Computed values

[DFT-LDA] 6.25% Ce-substituted polar orthorhombic HfO2 (Pca21) with layer-by-layer dopant filling of adjacent cation planes normal to b, stress-free Hf30Ce2O64 supercell, uniform polarization switching with interchange of the polar and nonpolar layers (remark: not checked against measurements; another path to the same state is lower): energy barrier to polarisation reversal, ΔE_b = 129.7 meV per formula unit
[r2SCAN meta-GGA] Pca2₁ HfO2 with 12.5% Ce on the cation sites, fully relaxed, one Hf28Ce4O64 SQS, uniform switching through the tetragonal P4_2/nmc structure (remark: not checked against measurements): energy barrier to polarisation reversal, ΔE_b = 61.3 meV per formula unit, E_reversed − E_initial (dopants fixed in place) = 3.5 meV per formula unit, spontaneous polarization P_s (half the switched charge along c) = 46.9 μC/cm2
[HSE06 on r2SCAN+rVV10 geometries] wurtzite-structure Al0.75Sc0.25N with 8.33% of its cation sites occupied by Ga, (0001) epitaxial film, 0% biaxial strain, alloy modeled by one Al32Sc12Ga4N48 SQS, polarization reversal of 48 formula units along the lowest path found without constraints (remark: not checked against measurements): energy barrier to polarisation reversal, ΔE_b = 73.9 meV per formula unit
[DFT-LDA] Pca2₁ Hf0.5Zr0.5O2 with 6.25% Ge on the cation sites, (001) epitaxial film, 0% biaxial strain, alloy modeled by one Hf15Zr15Ge2O64 SQS, polarization reversal of 32 formula units along the lowest path found without constraints (remark: not checked against measurements): energy barrier to polarisation reversal, ΔE_b = 19.2 meV per formula unit
[HSE06 on r2SCAN+rVV10 geometries] polar orthorhombic (Pca21) Hf0.5Zr0.5O2, (111) film at +1% biaxial strain, one quasi-random Hf16Zr16O64 cell, lowest unconstrained path found for polarization reversal in 32 formula units (remark: not checked against measurements): energy barrier to polarisation reversal, ΔE_b = 66.3 meV per formula unit
[r2SCAN meta-GGA] wurtzite Al0.67Sc0.33N with 12.5% Zn on the cation sublattice compensated by V_N on 4.17% of N sites, 0 GPa, one Al26Sc16Zn6N46 quasirandom supercell, lowest of the unconstrained ferroelectric switching paths found, 48 formula units (remark: not checked against measurements): energy barrier to polarisation reversal, ΔE_b = 44.1 meV per formula unit
[HSE06 on r2SCAN+rVV10 geometries] wurtzite AlN alloyed with Zn and Ti at 4.17% and 4.17% of the cation sites, respectively, σ = 0, Al44Zn2Ti2N48 SQS (one configuration), homogeneous P reversal, wurtzite → h-BN-like → inverted wurtzite (remark: not checked against measurements): energy barrier to polarisation reversal, ΔE_b = 203.6 meV per formula unit
[DFT-LDA] polar orthorhombic ZrO2 (space group 29) with cation-site Sc at 6.25% and compensating O vacancies on 1.56% of the O sublattice, (111) film with ε_xx = ε_yy = +2% in the film plane, one Zr30Sc2O63 SQS supercell, homogeneous reversal via space group Pbcm, O atoms traversing the cation planes (remark: not checked against measurements): energy barrier to polarisation reversal, ΔE_b = 149.5 meV per formula unit, E_reversed − E_initial (dopants fixed in place) = -3.4 meV per formula unit, spontaneous polarization P_s (half the switched charge along c) = 69.8 μC/cm2
[r2SCAN meta-GGA] wurtzite GaN alloyed with Zn and Ta at 8.33% and 4.17% of the cation sites, respectively, σ = 0, Ga42Zn4Ta2N48 SQS (one configuration), homogeneous P reversal, wurtzite → h-BN-like → inverted wurtzite (remark: not checked against measurements): energy barrier to polarisation reversal, ΔE_b = 421.1 meV per formula unit, E_reversed − E_initial (dopants fixed in place) = 2.2 meV per formula unit, spontaneous polarization P_s (half the switched charge along c) = 131.6 μC/cm2
[r2SCAN+rVV10] polar orthorhombic Hf0.5Zr0.5O2 (space group 29) with cation-site Yb at 12.5% and compensating O vacancies on 3.12% of the O sublattice, mechanically free, single SQS configuration Hf14Zr14Yb4O62, uniform polarization flip, spacer layers turn polar and polar layers turn into spacers (remark: not checked against measurements): energy barrier to polarisation reversal, ΔE_b = 39.7 meV per formula unit, E_reversed − E_initial (dopants fixed in place) = 37.4 meV per formula unit, spontaneous polarization P_s (half the switched charge along c) = 41.1 μC/cm2
[r2SCAN+rVV10] wurtzite GaN alloyed with Zn and Zr at 25% and 25% of the cation sites, respectively, σ = 0, Ga24Zn12Zr12N48 SQS (one configuration), homogeneous P reversal, wurtzite → h-BN-like → inverted wurtzite (remark: not checked against measurements): energy barrier to polarisation reversal, ΔE_b = 192.1 meV per formula unit, E_reversed − E_initial (dopants fixed in place) = -2.3 meV per formula unit, spontaneous polarization P_s (half the switched charge along c) = 111.9 μC/cm2
[HSE06 on r2SCAN+rVV10 geometries] polar orthorhombic ZrO2 (space group 29) with cation-site Gd at 6.25% and compensating O vacancies on 1.56% of the O sublattice, biaxially strained (+1%) (111) film, single Zr30Gd2O63 SQS, coherent polarization reversal by exchange of the polar and nonpolar spacer layers (remark: not checked against measurements): energy barrier to polarisation reversal, ΔE_b = 14.9 meV per formula unit
[DFT-LDA] Pca2₁ ZrO2 with 6.25% Ce on the cation sites, (111) film with ε_xx = ε_yy = 0% in the film plane, one Zr30Ce2O64 SQS supercell, homogeneous reversal via space group Pbcm, O atoms traversing the cation planes (remark: not checked against measurements): energy barrier to polarisation reversal, ΔE_b = 137.2 meV per formula unit, E_reversed − E_initial (dopants fixed in place) = -0.1 meV per formula unit, spontaneous polarization P_s (half the switched charge along c) = 68.3 μC/cm2
[r2SCAN+rVV10] polar orthorhombic HfO2 (space group 29) with cation-site Y at 12.5% and compensating O vacancies on 3.12% of the O sublattice, fully relaxed, one Hf28Y4O62 SQS, uniform shift-across (SA) switching path through Pbcm, O passing through the cation planes (remark: not checked against measurements): energy barrier to polarisation reversal, ΔE_b = 181.7 meV per formula unit, E_reversed − E_initial (dopants fixed in place) = 21.9 meV per formula unit, spontaneous polarization P_s (half the switched charge along c) = 70.2 μC/cm2
[HSE06 on r2SCAN+rVV10 geometries] wurtzite-structure GaN with 50% of its cation sites occupied by Sc, uniform switching path through layered-hexagonal, (0001) film, ε_biax = +1%, one quasirandom Ga24Sc24N48 cell (remark: not checked against measurements): energy barrier to polarisation reversal, ΔE_b = 136.4 meV per formula unit
[GGA-PBEsol] polar orthorhombic Hf0.5Zr0.5O2 (space group 29) with cation-site Ca at 3.12% and compensating O vacancies on 1.56% of the O sublattice, (111) epitaxial film, -3% biaxial strain, alloy modeled by one Zr16Hf15CaO63 SQS, polarization reversal of 32 formula units along the lowest path found without constraints (remark: not checked against measurements): energy barrier to polarisation reversal, ΔE_b = 22.3 meV per formula unit